First-principles data

F_i defect in amorphous Ga-Zn oxide, cation ratio Ga:Zn = 1:1, mean across sites; HSE06 + transition-state theory with r2SCAN prefactors (remark: a learned potential made the glass; not checked against measurements; a lower hop is often missed; one hop doesn't show how mobile it is); log10 of the lowest-barrier hop's rate per second (charge -1, F moves to another place, at 100 °C) -1.1; log10 of the lowest-barrier hop's rate per second (charge -1, F moves to another place, at 250 °C) 3.0; log10 of the lowest-barrier hop's rate per second (charge -1, F moves to another place, at 400 °C) 5.2
an O vacancy holding one H in amorphous In-Al-Zn oxide (In:Al:Zn = 3:1:2), mean over sites; HSE06 (relaxed in HSE06) + transition-state theory with r2SCAN prefactors (remark: a learned potential made the glass; not checked against measurements; in r2SCAN it would probably ionise first at some sites); log10 of the lowest-barrier hop's rate per second (charge +1, from H on metal to a hydroxyl, at 100 °C) 0.8; log10 of the lowest-barrier hop's rate per second (charge +1, from H on metal to a hydroxyl, at 250 °C) 4.2; log10 of the lowest-barrier hop's rate per second (charge +1, from H on metal to a hydroxyl, at 400 °C) 6.2
Cl_O defect in melt-quenched amorphous InGaZnO4 (quench rate: 270 K/ps), mean across sites; r2SCAN + transition-state theory (remark: a learned potential made the glass; not checked against measurements; a lower hop is often missed; one hop doesn't show how mobile it is); log10 of the lowest-barrier hop's rate per second (charge +1, Cl moves to another place, at 100 °C) -11.4; log10 of the lowest-barrier hop's rate per second (charge +1, Cl moves to another place, at 250 °C) -4.3; log10 of the lowest-barrier hop's rate per second (charge +1, Cl moves to another place, at 400 °C) -0.4
single F-for-O substitution in an amorphous oxide with cation composition In:Ga:Zn = 2:2:1, mean across sites; HSE06 + transition-state theory with r2SCAN prefactors (remark: a learned potential made the glass; not checked against measurements; a lower hop is often missed; one hop doesn't show how mobile it is); log10 of the lowest-barrier hop's rate per second (charge +1, F moves to another place, at 100 °C) -9.2; log10 of the lowest-barrier hop's rate per second (charge +1, F moves to another place, at 250 °C) -2.8; log10 of the lowest-barrier hop's rate per second (charge +1, F moves to another place, at 400 °C) 0.7
oxygen vacancy (V_O) in amorphous indium tin zinc oxide with In:Sn:Zn = 3:1:2, mean across sites; DD-PBE0 + transition-state theory with r2SCAN prefactors (remark: a learned potential made the glass; not checked against measurements; leaves out hops that are too fast for the theory, which lowers the mean); log10 of the lowest-barrier hop's rate per second (charge +2, the vacancy moves, at 250 °C) 6.6; log10 of the lowest-barrier hop's rate per second (charge +2, the vacancy moves, at 400 °C) 8.0
amorphous indium gallium zinc oxide (In:Ga:Zn = 10:1:1 in atomic ratio) with interstitial oxygen, mean across sites; HISS + transition-state theory with r2SCAN prefactors (remark: a learned potential made the glass; not checked against measurements; it may sooner change its charge at most sites; a lower hop is often missed); log10 of the lowest-barrier hop's rate per second (charge 0, the O-O bond passes to another pair of O, at 100 °C) -11.3; log10 of the lowest-barrier hop's rate per second (charge 0, the O-O bond passes to another pair of O, at 250 °C) -4.3; log10 of the lowest-barrier hop's rate per second (charge 0, the O-O bond passes to another pair of O, at 400 °C) -0.4
an O vacancy holding two H in amorphous Ga2O3, mean over sites; HSE06 (relaxed in HSE06) + transition-state theory with r2SCAN prefactors (remark: a learned potential made the glass; not checked against measurements); log10 of the lowest-barrier hop's rate per second (charge 0, from two H on metals to one H on metal and a hydroxyl, at 100 °C) -3.4; log10 of the lowest-barrier hop's rate per second (charge 0, from two H on metals to one H on metal and a hydroxyl, at 250 °C) 1.3; log10 of the lowest-barrier hop's rate per second (charge 0, from two H on metals to one H on metal and a hydroxyl, at 400 °C) 4.0